formula; system; method; remark; initial-state Zn 1s core-level binding energy shift relative to the Zn average in the defect-free film [eV]; Zn 1s binding energy shift without final-state effects, relative to the same atom in the absence of the defect [eV]
a-InGaZnO4 (cooling rate 3 K/ps); "Zn atom (bonded to 4 O; 1.87 Å from the defect) at an O vacancy (charge 0; the missing O was bonded to 1 Ga and 2 Zn; nearest metals Ga at 1.4 Å, Zn at 1.8 Å, Zn at 1.9 Å, Ga at 2.9 Å and Ga at 3.0 Å)"; r2SCAN; "not checked against measurements; a learned potential made the glass; with the core hole its sign may differ"; 0.40; 0.17
amorphous oxide of In and Zn in the atomic ratio 1:5; "Zn atom (bonded to 5 O; 3.42 Å from the defect) at interstitial H (charge -1; as H on metal; nearest metals Zn at 1.6 Å, In at 2.1 Å, Zn at 2.6 Å, Zn at 3.2 Å and Zn at 3.2 Å)"; r2SCAN; "not checked against measurements; a learned potential made the glass; usually not the lowest form at this charge; without the cell's charged background, about 0.2 eV higher per unit of positive charge; with the core hole its sign may differ"; 0.04; -0.11
amorphous oxide of In and Zn in the atomic ratio 1:3; "Zn atom (bonded to 4 O; 3.07 Å from the defect) at an O vacancy holding one H (charge -1; as H on metal; the missing O was bonded to 3 In and 1 Zn; nearest metals In at 1.7 Å, Zn at 2.0 Å, Zn at 2.2 Å, Zn at 2.7 Å and Zn at 3.0 Å)"; r2SCAN; "not checked against measurements; a learned potential made the glass; it may ionize in a larger cell; metals trap two of the electrons, and in HSE06 such forms are almost never as stable as charge +1; without the cell's charged background, about 0.2 eV higher per unit of positive charge; with the core hole its sign may differ"; -0.06; -0.20
amorphous In-Ga-Zn oxide (In:Ga:Zn = 1:3:6); "Zn atom (bonded to 4 O; 3.17 Å from the defect) at interstitial H (charge -1; as H on metal; nearest metals Zn at 1.6 Å, Zn at 1.6 Å, In at 2.7 Å, Zn at 3.1 Å and Zn at 3.2 Å)"; r2SCAN; "not checked against measurements; a learned potential made the glass; usually not the lowest form at this charge; includes a lasting rearrangement of the glass; without the cell's charged background, about 0.2 eV higher per unit of positive charge; with the core hole its sign may differ"; -0.24; -0.23
amorphous oxide of In and Zn in the atomic ratio 2:1; "Zn atom (neighbours O at 1.81, 1.86 and 1.98 Å; nearest metal Zn at 2.86 Å; 2.28 Å from the defect) at an O vacancy (charge +2; the missing O was bonded to 1 In and 3 Zn; nearest metals Zn at 2.0 Å, Zn at 2.0 Å, Zn at 2.3 Å, In at 2.7 Å and In at 3.3 Å)"; r2SCAN; "not checked against measurements; a learned potential made the glass; without the cell's charged background, about 0.2 eV higher per unit of positive charge; with the core hole its sign may differ"; 1.10; 1.19
amorphous mixed oxide of indium, gallium and zinc in the atomic proportions 1:1:4; "Zn atom (bonded to 4 O; 3.87 Å from the defect) (the higher in shift of 2 such) at an O vacancy holding two H (charge 0; as two H on metals; the missing O was bonded to 1 Ga and 2 Zn; nearest metals Zn at 1.8 Å, Zn at 1.9 Å, Ga at 2.4 Å, Zn at 3.3 Å and Ga at 3.3 Å)"; r2SCAN; "not checked against measurements; a learned potential made the glass; with the core hole its sign may differ"; -0.05; 0.04
amorphous oxide of In and Zn in the atomic ratio 1:1; "Zn atom (bonded to 4 O; 2.29 Å from the defect) at interstitial H (charge -1; as H on metal; nearest metals In at 1.8 Å, Zn at 2.3 Å, Zn at 2.6 Å, Zn at 2.7 Å and In at 3.2 Å)"; r2SCAN; "not checked against measurements; a learned potential made the glass; usually not the lowest form at this charge; without the cell's charged background, about 0.2 eV higher per unit of positive charge; with the core hole its sign may differ"; -0.04; 0.10
amorphous oxide of Ga and Zn in the atomic ratio 1:2; "Zn atom (neighbours O at 1.86, 1.92 and 1.95 Å; nearest metal Zn at 2.73 Å; 2.51 Å from the defect) at an O vacancy (charge +2; the missing O was bonded to 4 Zn; nearest metals Zn at 2.1 Å, Zn at 2.4 Å, Zn at 2.5 Å, Zn at 2.9 Å and Ga at 3.0 Å)"; r2SCAN; "not checked against measurements; a learned potential made the glass; includes a lasting rearrangement of the glass; without the cell's charged background, about 0.2 eV higher per unit of positive charge; with the core hole its sign may differ"; 0.84; 0.89
amorphous mixed oxide of indium, gallium and zinc in the atomic proportions 5:1:6; "Zn atom (bonded to 4 O; 3.85 Å from the defect) at an O vacancy (charge 0; the missing O was bonded to 2 In and 2 Zn; nearest metals In at 1.6 Å, Zn at 1.8 Å, Zn at 2.1 Å, In at 2.3 Å and Ga at 3.7 Å)"; r2SCAN; "not checked against measurements; a learned potential made the glass; with the core hole its sign may differ"; 0.38; 0.20
amorphous In-Ga-Zn oxide (In:Ga:Zn = 3:1:2); "Zn atom (bonded to 4 O; 3.25 Å from the defect) at an O vacancy holding one H (charge -1; as H on metal; the missing O was bonded to 2 In, 1 Ga and 1 Zn; nearest metals Ga at 1.9 Å, Zn at 1.9 Å, In at 2.1 Å, In at 2.3 Å and In at 3.7 Å)"; r2SCAN; "not checked against measurements; a learned potential made the glass; metals trap two of the electrons, and in HSE06 such forms are almost never as stable as charge +1; without the cell's charged background, about 0.2 eV higher per unit of positive charge; with the core hole its sign may differ"; 0.03; 0.14
amorphous mixed oxide of indium, gallium and zinc in the atomic proportions 2:1:2; "Zn atom (bonded to 4 O; 3.66 Å from the defect) at interstitial H (charge +1; as a hydroxyl; nearest metals In at 2.5 Å, In at 2.7 Å, In at 2.8 Å, Zn at 2.8 Å and In at 2.9 Å)"; r2SCAN; "not checked against measurements; a learned potential made the glass; includes a lasting rearrangement of the glass; without the cell's charged background, about 0.2 eV higher per unit of positive charge; with the core hole its sign may differ"; 0.17; 0.12
amorphous mixed oxide of indium, gallium and zinc in the atomic proportions 1:1:2; "Zn atom (bonded to 5 O; 3.35 Å from the defect) at an O vacancy holding one H (charge +1; as H on metal; the missing O was bonded to 2 Ga and 1 Zn; nearest metals Ga at 1.8 Å, Ga at 2.1 Å, Ga at 3.2 Å, Zn at 3.4 Å and Zn at 3.4 Å)"; r2SCAN; "not checked against measurements; a learned potential made the glass; includes a lasting rearrangement of the glass; without the cell's charged background, about 0.2 eV higher per unit of positive charge; with the core hole its sign may differ"; -0.17; 0.06
amorphous mixed oxide of indium, gallium and zinc in the atomic proportions 2:1:1; "Zn atom (bonded to 4 O; 3.98 Å from the defect) at an O vacancy (charge +2; the missing O was bonded to 1 In, 1 Ga and 2 Zn; nearest metals Zn at 1.9 Å, In at 2.4 Å, Zn at 2.8 Å, Ga at 2.8 Å and Ga at 3.6 Å)"; r2SCAN; "not checked against measurements; a learned potential made the glass; includes a lasting rearrangement of the glass; without the cell's charged background, about 0.2 eV higher per unit of positive charge; with the core hole its sign may differ"; -0.27; -0.03
amorphous mixed oxide of indium, gallium and zinc in the atomic proportions 3:1:1; "Zn atom (bonded to 4 O; 3.76 Å from the defect) at an O vacancy (charge +2; the missing O was bonded to 2 In and 1 Zn; nearest metals In at 2.6 Å, In at 2.6 Å, Zn at 2.9 Å, Ga at 3.1 Å and In at 3.5 Å)"; r2SCAN; "not checked against measurements; a learned potential made the glass; includes a lasting rearrangement of the glass; without the cell's charged background, about 0.2 eV higher per unit of positive charge; with the core hole its sign may differ"; -0.06; 0.03